Compound; System; Method; Remark; Result
free-standing hexagonal BN monolayer with one B atom replaced by Re; -; rev-vdW-DF2; "the conduction band edge is a weakly bound state; such values missed their lab check"; "(+/0) charge transition level below the CBM 3.23 eV; (0/-) charge transition level below the CBM 0.31 eV"
amorphous Si3N4, surface groups: 4.3 NH2/nm² + 4.3 NH/nm²; "reaction Mo(CO)6 → MoC6O6(NH2)* (in which the surface's Si-N bond parts, with what it took from the surface in brackets) at a full inhibitor layer of hexafluoroacetylacetone (enol) (bound by Hhfac + NH2* → C5HO2F6* + NH3; 1.7 per nm²), 1.16 nm² supercell"; optB88-vdW//r2SCAN+rVV10; "not checked against measurements; its edge-sharing tetrahedra may be unusually reactive; one patch of a glass that a learned potential made; the slab has a lower form"; "transition-state level, with the zero of energy at the separated reactants 1.10 eV; surface reaction barrier starting from the adsorbed state 1.75 eV; transition-state energy difference between the inhibited and uninhibited surfaces (inhibited − uninhibited, each at its best site) 0.20 eV; ΔE, separated reactants → adsorbed products -0.12 eV"
hydrogen-terminated germanium (100)-(2×1) with one hydrogen atom at each end of every dimer; band of the Ge-H stretch of GeH bonded to three Ge (4 modes per cell) at the reacting site before the step Ge-H* + Hf(NMe2)4 → Ge-Hf(NMe2)3* + HNMe2, cell area 1.3 nm²; PBEsol; -; intensity-weighted band centre (harmonic) 1997 1/cm
wurtzite Ga0.75Sc0.25N with Gd on 16.7% of the cation sites; stress-free, one quasi-random Ga28Sc12Gd8N48 cell; LDA; not checked against measurements; piezoelectrically stiffened longitudinal sound velocity along the c axis 6.15 km/s
Nb(NtBu)(NEt2)3 adsorbed on hydroxylated α-Al2O3(0001), with 15.3 bridging OH per nm²; 0.73 intact molecules per nm²; rev-vdW-DF2//r2SCAN+rVV10; not checked against measurements; electronic adsorption energy ΔE_ads, exothermic negative -1.01 eV
hydrogenated a-SiC containing 42 atom % H (Si40C44H60 supercell); reaction Si-Si + H2 → Si-H + H-Si of one molecule with one Si-Si bond, at a 2.28 Å bond chosen as representative, where the Si under attack is bound to 2 C and 2 Si and the departing Si to 3 C and 1 Si, the latter's back bonds at 103°, 112° and 117° to the bond; transition-state theory on r2SCAN+rVV10; "not checked against measurements; the glass is a bond-switching model; other bonds change too; leaves out any barrier to the bond's final parting; no tunnelling or back reaction"; lg A at 900 °C (prefactor A in s⁻¹, incl. ZPVE contribution) 10.6
aqueous equilibrium [WO2(O2)(OH)]⁻ + H2O2 ⇌ [WO(O2)2(OH)(H2O)]⁻; ligand, in any protonation state: peroxide; PBE0-D3(BJ)/SMD//B3LYP-D4 with 12 explicit outer waters; not checked against measurements, and ωB97M-V/SMD's mean absolute error on binding constants is 1.8 log units; log K at 25 °C 4.9
pristine (-111) facet of m-HfO2; "N atom (in C2H6N; bonded to 2 C, and to Hf of the surface) of the adsorbed product of the step Hf(NMe2)4 → Hf(NMe2)3* + NMe2*, surface coverage 0.76 nm⁻²"; HSE06 ΔSCF on r2SCAN+rVV10 geometries; "its lab check passed, but had no case like this; the product may have lower forms"; EB(N 1s) (adsorbate-free surface E_vac = 0, calibrated to one experimental line) 402.07 eV
the gas-phase ligand exchange SiHCl3 + Al(CH3)3 → SiCl3CH3 + AlH(CH3)2; -; r2SCAN-D4//ωB97X-D3(BJ); not checked against measurements; enthalpy of activation at 298 K (singlet pathway, from separated reactants) 66.3 kJ/mol
dissociation of Al(CH3CH(CH2)CH3)3Cl* into Al(CH3CH(CH2)CH3)2Cl* and CH3CH(CH2)CH3* on Al-terminated Al3Ta(110); -; r2SCAN+rVV10//rev-vdW-DF2; "this method puts whole depositions too far uphill; a pose with a barely broken bond is lower"; ΔrE for separately adsorbed species -0.56 eV
amorphous In-Ga-Zn-O (In:Ga:Zn = 1:3:2); 12 In atoms, quenched structure 1, no defects; r²SCAN; "not checked against measurements; a learned potential made the glass"; "initial-state In 1s core-level shift (CLS) from the mean binding energy of all In sites, averaged over the 8 with 5 O nearest neighbours 0.03 eV; initial-state In 1s core-level shift (CLS) from the mean binding energy of all In sites, averaged over the 3 with 6 O nearest neighbours -0.09 eV"
an isolated pair of neutral Ga and Pt atoms; lowest electronic state found, relative to the separate atoms; scalar-relativistic r2SCAN; "not checked against measurements; lacks spin-orbit coupling, which matters here"; "interaction energy at a separation of 1 Å 184.3 eV; interaction energy at a separation of 1.1 Å 115.6 eV; interaction energy at a separation of 1.2 Å 71.32 eV; interaction energy at a separation of 1.3 Å 43.32 eV; interaction energy at a separation of 1.4 Å 25.49 eV; interaction energy at a separation of 1.5 Å 14.09 eV"